{"compound": "La3Ir2Cu4", "space_group": "C2/m", "system": "193Ir Mössbauer spectrum", "method": "r²SCAN", "quadrupole splitting (Ir) [mm/s]": 3.59, "field gradient Vzz (Ir) [×10²¹ V/m²]": 22.5, "field gradient's asymmetry (Ir)": 0.46}
{"compound": "monoclinic CaGe₄O₉", "space_group": "C2", "system": "aluminum replacing germanium, 4c site at fractional coordinates (0.22, 0.29, 0.32), growth optimized for forming this defect", "method": "r²SCAN with HSE06 band edges", "remark": "further charges may be stable", "formation energy with Fermi level in mid gap [eV]": 1.09}
{"compound": "monoclinic Cs₃Rb₂UO₆", "space_group": "C2/m", "method": "r²SCAN", "Curie temperature [K]": 16, "spin wave stiffness [meV Å²]": 112, "exchange stiffness [pJ/m]": 0.17}
{"compound": "cubic Ti₆ZnSb", "space_group": "Pm3̄", "method": "r²SCAN", "net magnetic moment [μB per atom]": 0.14}
{"compound": "NaMn(CO3)2", "space_group": "P-1", "method": "r²SCAN with spin–orbit coupling", "orbital moments (spins along [1 0.03 −0.51], Mn) [μB]": -0.003}
{"compound": "CIPS (CuInP₂S₆)", "space_group": "Cc", "method": "r²SCAN with spin–orbit coupling", "undoped conductivity over relaxation time (best conducting, 900 K) [×10¹⁸ per Ω m s]": 8.6e-05, "undoped conductivity over relaxation time (second, 900 K) [×10¹⁸ per Ω m s]": 8e-05, "undoped conductivity over relaxation time (third, 900 K) [×10¹⁸ per Ω m s]": 2.1e-05}
{"compound": "SrIrF6·2H2O", "space_group": "P21/c", "method": "r²SCAN", "quadrupole coupling size (Ir) [MHz]": 849, "highest NQR line (Ir) [MHz]": 424}
{"compound": "orthorhombic Mo₂NiPt", "space_group": "Pmmn", "method": "r²SCAN", "field gradient Vzz (Pt) [×10²¹ V/m²]": 7.96, "field gradient's asymmetry (Pt)": 0.11}
{"compound": "triclinic Li₂IrO₃", "space_group": "P1̄", "method": "r²SCAN", "mean electron effective mass [electron masses]": 5.90}
{"compound": "BaBAsO5", "space_group": "P3121", "system": "at 300 K", "method": "r²SCAN", "lattice thermal conductivity [W/(m K)]": 1.9, "isotopically pure lattice thermal conductivity [W/(m K)]": 2.0, "lattice thermal conductivity in 100 nm grains [W/(m K)]": 1.7, "lattice thermal diffusivity [mm²/s]": 0.96, "heat capacity weighted anharmonic linewidth percent of frequency": 2.7}
{"compound": "orthorhombic Sr₂Bi₂O₇", "space_group": "Imma", "system": "neutral bismuth vacancy, 4b position, fractional coordinates (0, 0, 0.5), bismuth-rich conditions", "method": "r²SCAN", "formation energy [eV]": 7.90}
{"compound": "rhombohedral PtP₂S₆", "space_group": "R3", "method": "r²SCAN+rVV10", "rms displacement at 298 K (Pt, c) [Å]": 0.101, "rms displacement at 298 K (Pt, perpendicular to c) [Å]": 0.073, "rms displacement at 298 K (P, c) [Å]": 0.105, "rms displacement at 298 K (P, perpendicular to c) [Å]": 0.082, "rms displacement at 298 K (S, c) [Å]": 0.123, "rms displacement at 298 K (S, perpendicular to c) [Å]": 0.095}
{"compound": "orthorhombic Mg₂GaPN₄", "space_group": "Pmn2₁", "system": "antisite magnesium on the gallium sublattice, at the chemical potential limit most favorable to the defect", "method": "r²SCAN with HSE06 band edges", "remark": "further charges may be stable", "formation energy with Fermi level in mid gap [eV]": 0.10}
{"compound": "rhombohedral RbTmO₂", "space_group": "R3̄m", "system": "rubidium self-interstitial", "method": "r²SCAN with HSE06 band edges", "remark": "4f levels left out", "transition level above valence band (+1/0) [eV]": 5.12, "transition level below conduction band (+1/0) [eV]": 0.04}
{"compound": "orthorhombic BaAu₂GeS₄", "space_group": "I222", "system": "gold-197 Mössbauer spectra", "method": "r²SCAN+rVV10", "quadrupole splitting (Au) [mm/s]": -4.82, "field gradient Vzz (Au) [×10²¹ V/m²]": -45.4, "field gradient's asymmetry (Au)": 0.02}
{"compound": "tetragonal MgHfAu₂", "space_group": "P4/mmm", "system": "gold-197 Mössbauer spectra", "method": "r²SCAN", "quadrupole splitting (Au) [mm/s]": -0.40, "field gradient Vzz (Au) [×10²¹ V/m²]": -3.74, "field gradient's asymmetry (Au)": 0.00}
{"compound": "hexagonal CrFeCo₆", "space_group": "P6̄m2", "method": "r²SCAN with spin–orbit coupling", "magnetic anisotropy constant [MJ/m³]": 0.50, "magnetic anisotropy energy [meV per magnetic atom]": 0.034, "magnetic anisotropy field [T]": 1.1, "magnetic hardness parameter": 0.67, "bound on the energy product [kJ/m³]": 280}
{"compound": "hexagonal MnN", "space_group": "P6₃/mmc", "method": "r²SCAN", "states at the Fermi level [per eV per atom]": 0.26}
{"compound": "monoclinic CuAuAl", "space_group": "C2/m", "method": "r²SCAN", "quadrupole coupling size (Au) [MHz]": 180, "highest NQR line (Au) [MHz]": 95.7}
{"compound": "monoclinic CuInTeS", "space_group": "Cc", "system": "neutral indium vacancy, in the indium-rich limit", "method": "r²SCAN+rVV10", "remark": "ends as Cu on In's site, 4.4 Å from a vacancy of Cu", "formation energy [eV]": 1.84}
{"compound": "tetragonal BaMn₂Ge₂", "space_group": "I4/mmm", "method": "r²SCAN with spin–orbit coupling", "orbital moments (spins along c, Mn) [μB]": 0.010, "orbital moments (spins along a, Mn) [μB]": 0.007}
{"compound": "RbAuH2F8", "space_group": "C2/m", "system": "197Au Mössbauer spectrum", "method": "r²SCAN+rVV10", "quadrupole splitting (Au) [mm/s]": 0.31, "field gradient Vzz (Au) [×10²¹ V/m²]": 2.73, "field gradient's asymmetry (Au)": 0.59}
{"compound": "monolayer BiOBr on a PdTe₂ electrode", "method": "r²SCAN+rVV10 with HSE06 band edges", "remark": "this method failed a lab check: a barrier's change between two contacts, against spectra", "electron barrier [eV]": -0.171}
{"compound": "Y2PtGe2", "space_group": "P4/mbm", "method": "r²SCAN", "field gradient Vzz (Pt) [×10²¹ V/m²]": -15.2, "field gradient's asymmetry (Pt)": 0.00}
{"compound": "monoclinic RbCr₃O₈", "space_group": "C2/m", "system": "at a temperature of 300 K", "method": "r²SCAN+U", "lattice thermal conductivity within one 100 nm grain (a) [W/(m K)]": 1.6, "lattice thermal conductivity within one 100 nm grain (b) [W/(m K)]": 2.3, "lattice thermal conductivity within one 100 nm grain (c) [W/(m K)]": 0.67}
{"compound": "glassy Te₃₃.₃₃O₆₆.₆₇ (at.%)", "system": "interstitial carbon atom, site-averaged", "method": "HSE", "remark": "this method missed its lab check; a learned potential made the glass", "vertical level above valence band (charge +2 to +3) [eV]": 0.30, "vertical level below conduction band (charge +2 to +3) [eV]": 3.61}
{"compound": "monoclinic Ag₃VO₄", "system": "single point on the r2SCAN geometry", "method": "G0W0 and the Bethe-Salpeter equation, for the lowest exciton, which may be dark or indirect", "remark": "estimated for the indirect exciton, with the direct one at 2.26 eV", "calculated optical gap [eV]": 1.86}
{"compound": "NiPdPtAu", "space_group": "P4mm", "method": "r²SCAN with spin–orbit coupling", "magnetic anisotropy constant [MJ/m³]": -0.53, "magnetic anisotropy energy [meV per magnetic atom]": -0.20}
{"compound": "trigonal CsCrOsO₆", "space_group": "P312", "method": "r²SCAN", "field gradient Vzz (Os) [×10²¹ V/m²]": 8.11, "field gradient's asymmetry (Os)": 0.26, "quadrupole coupling size (Os) [MHz]": 169, "highest NQR line (Os) [MHz]": 85.3}
{"compound": "GaAlF6", "space_group": "R-3", "system": "Ti on Al's site, in the growth that favours it most", "method": "r²SCAN with HSE06 band edges", "formation energy with Fermi level at valence band top (charge +1) [eV]": -5.40, "formation energy with Fermi level at valence band top (charge 0) [eV]": 0.24, "formation energy with Fermi level at valence band top (charge -1) [eV]": 8.90}
{"compound": "orthorhombic BaMnSi", "space_group": "Cmcm", "method": "r²SCAN with spin–orbit coupling", "magnetic anisotropy constant [MJ/m³]": 0.28, "magnetic anisotropy energy [meV per magnetic atom]": 0.16}
{"compound": "tetragonal GeO₂", "system": "sulfur replacing oxygen, at the chemical potential limit most favorable to the defect", "method": "r²SCAN with HSE06 band edges", "remark": "further charges may be stable", "formation energy with Fermi level at valence band top (charge +1) [eV]": 2.21}